First-principles data

We ran r2SCAN on an Y2PdSi3(1 0 0) slab (No. 69) (PdSi3 termination above 2 Y) and found that its work function is 5.1 eV.

We ran r2SCAN on the (101) surface of Ba2Pt2Ag (Immm) (ending in half a plane of Ag over Ba) and found that its work function is 2.3 eV.

When the (11-1) surface of SrAs3 (C2/m) (ending in As over As and Sr) is calculated with r2SCAN+rVV10, the work function is 4.4 eV.

We ran r2SCAN on the (100) surface of Bi2IrO6 (Pc) (ending in half a plane of O over Bi) and found that its work function is 4.9 eV.

When a ScAuGe(0001) slab (No. 186) (a half layer of Sc termination above Au) is calculated with r2SCAN, the work function is 2.5 eV.

When the (100) surface of BaYCoMnO5 (Pm) (ending in CoMnO3 over BaYO2) is calculated with r2SCAN, the work function is 4.9 eV.

When the (001) surface of HfTaSn (I4/mmm) (ending in Hf over Sn) is calculated with r2SCAN, the work function is 3.7 eV.

When a TaIr(1 0 0) slab (No. 51) (TaIr termination above TaIr) is calculated with r2SCAN, the work function is 4.4 eV.